Simulation summary

Compound & Space group & Case & Functional & Remark & Result \\
\hline
bare monoclinic-phase ZrO$_{2}$ ($\bar{1}$11) substrate & - & C atom (in C12H10Co2O6; bonded to O and Co; one of 5 alike) of reacted dicobalt hexacarbonyl tert-butylacetylene (rearranged), adsorption density 0.75 nm⁻² & r²SCAN on r²SCAN+rVV10 geometries & other products may be lower; less sure, as electrons probably drifted into a level that the hole pulls down & Bader charge of C with the core hole (hole charge included) 0.45 e; screening electrons gained by the adsorbate with the core hole (Bader count, which overstates charge transfer) 0.17 \\
clean TiN(100) surface & - & C atom (bonded to 3 H and C) of intact adsorbed HNEtMe, adsorption density 0.86 nm⁻² & r²SCAN on r²SCAN+rVV10 geometries & the hole is probably overscreened in this small cell & Bader charge of C with the core hole (hole charge included) -1.16 e; screening electrons gained by the adsorbate with the core hole (Bader count, which overstates charge transfer) 0.59 \\
Au & Fm$\bar{3}$m, No. 225 & vacancy-trapped carbon, C coordinated by 5 Au & r2SCAN & - & partial charge on carbon from Bader analysis -0.37 e; carbon atomic volume V from Bader partitioning 8.7 Å³ \\
NNb & P$\bar{6}$m2, No. 187 & C diffusing interstitially, kick-out configuration with C in place of N at the energy minimum, taken at the highest saddle for 3D migration, with 3 Nb and 4 N around C & r2SCAN & - & partial charge on carbon from Bader analysis -0.66 e; carbon atomic volume V from Bader partitioning 7.3 Å³ \\
bare β-Si3N4(0001) & - & C atom (in C5MoO5; bonded to O and Mo, and to N of the surface; C-O 1.35 Å, C-Mo 2.46 Å, C-surface N 1.33 Å) of reacted Mo(CO)6 (split into C5MoO5 (on N and Si) and CO (on N and Si)), coverage 0.67 per nm² & r²SCAN on r²SCAN+rVV10 geometries & the surface is metastable, as it has a lower form; other products may be lower & ground-state partial charge on C from Bader analysis 1.03 e \\
α-cristobalite SiO$_{2}$ (101) with silanol number α$_{OH}$ = 4.9 nm⁻² (single silanols) & - & C atom (in a molecule with no bond to the surface; bonded to 3 H and C) of intact adsorbed (1,5-cyclooctadiene)(ethylcyclopentadienyl)iridium, adsorption density 0.61 nm⁻² & r²SCAN on r²SCAN+rVV10 geometries & - & ground-state partial charge on C from Bader analysis 0.05 e; Bader charge of C with the core hole (hole charge included) -1.10 e; screening electrons gained by the adsorbate with the core hole (Bader count, which overstates charge transfer) 0.04 \\
hydroxylated α-Al$_{2}$O$_{3}$(0001) surface with 15.3 bridging OH groups per nm² & - & C atom (in C12H29N3Ta; bonded to 2 H, N and C; one of 4 alike) of the adsorbed product of the step O-H* + Ta(NtBu)(NEt2)3 → O-Ta(NtBu)(NEt2)2* + HNEt2, adsorption density 0.73 nm⁻² & r²SCAN on r²SCAN+rVV10 geometries & the product may have lower forms & ground-state partial charge on C from Bader analysis 0.39 e; Bader charge of C with the core hole (hole charge included) -0.72 e; screening electrons gained by the adsorbate with the core hole (Bader count, which overstates charge transfer) 0.11; range of initial-state C 1s core-level shifts among like atoms (max − min) 0.32 eV \\
bare (110)-oriented tungsten surface & - & C atom (bonded to H and 2 C, and to 3 W of the surface) of intact adsorbed ZrCp(NMe2)3, adsorption density 0.88 nm⁻² & r²SCAN on r²SCAN+rVV10 geometries & partly dissociated, with a bond stretched by over 18% & ground-state partial charge on C from Bader analysis -0.40 e; Bader charge of C with the core hole (hole charge included) -1.18 e; screening electrons gained by the adsorbate with the core hole (Bader count, which overstates charge transfer) 0.84 \\
bare (110)-oriented tantalum surface & - & C atom (in C3H9Si; bonded to 3 H and Si, and to Ta of the surface; one of 2 alike) of reacted SiMe3Cl (split into C3H9Si (on Ta) and Cl (on Ta)), adsorption density 0.81 nm⁻² & r²SCAN on r²SCAN+rVV10 geometries & other products may be lower & ground-state partial charge on C from Bader analysis -0.72 e; Bader charge of C with the core hole (hole charge included) -1.41 e; screening electrons gained by the adsorbate with the core hole (Bader count, which overstates charge transfer) 0.59 \\
amorphous HfO$_{2}$ with 6.7 F atoms/nm² & - & C atom (bonded to 2 H, C and Al; C-C 1.54 Å, C-Al 2.01 Å) of intact adsorbed AlEt3, adsorption density 0.84 nm⁻² & r²SCAN on r²SCAN+rVV10 geometries & one small patch, and a learned potential made the glass; the surface is metastable, as it has a lower form & ground-state partial charge on C from Bader analysis -0.67 e; Bader charge of C with the core hole (hole charge included) -1.31 e; screening electrons gained by the adsorbate with the core hole (Bader count, which overstates charge transfer) 0.14 \\
unfunctionalized (10$\bar{1}$0) face of ZnO in the wurtzite structure & - & C atom (in C4H13N2Si; bonded to 3 H and N; one of 4 alike) of the adsorbed product of the step SiH(NMe2)3 → SiH(NMe2)2* + NMe2*, adsorption density 0.75 nm⁻² & r²SCAN on r²SCAN+rVV10 geometries & the product may have lower forms & ground-state partial charge on C from Bader analysis 0.35 e; Bader charge of C with the core hole (hole charge included) -0.78 e; screening electrons gained by the adsorbate with the core hole (Bader count, which overstates charge transfer) 0.14; range of initial-state C 1s core-level shifts among like atoms (max − min) 0.49 eV \\
added carbon atom in amorphous Ta$_{50}$Si$_{20}$N$_{30}$ & - & single cell, lowest-energy configuration, local environment Ta (2.11, 2.11, 2.19, 2.25, 2.43, 2.44 Å) & r2SCAN & a learned potential made the glass & C net atomic charge (Bader partitioning) -1.81 e; approximate V̄_C per atom 3.0 Å³; maximum host-atom displacement d$_{max}$ (found for silicon) 0.61 angstrom \\